Computed values

Task: estimate the PBE result for cubic ordered Sc0.5Ga0.5N (space group Fd-3m) (remark: doubtful: it includes the strain energy of another functional's geometry).
Answer: energy relative to the R-3m order 5.418 meV/atom

Task: estimate the EAM (force field) result for orthorhombic PtPd (space group Imma).
Answer: energy relative to the R-3m order 7.480 meV/atom

Q: What does PET-OMat-S (machine-learned potential) give for cubic Nb2CN (space group Fd-3m)?
A: The energy relative to the R-3m order is 0.720 meV/atom.

Task: estimate the PET-MAD-S 1.6 (machine-learned potential) result for monoclinic ordered PbSe0.5Te0.5 (space group C2/m) (P2/m order with 50% unlike pairs).
Answer: energy relative to the R-3m order -0.007 meV/atom